Calculated properties

CsRb2Ag3BiSb (R3m) / PBEsol / E_f: -0.28 eV atom⁻¹
CaHfSe3 (Amm2) / WC (remark: doubtful: it includes the strain energy of another functional's geometry) / E_f: -1.40 eV atom⁻¹
cubic MgIrNiGa (F4̄3m, no. 216) / PBEsol / K_0: 172 GPa
monoclinic C₅H₁₁NO₂ (P2₁/c, no. 14), at p = 6 GPa / HSE06+D3(BJ) (remark: doubtful) / hole effective mass m_h* harmonically averaged over directions: 3.156 m_e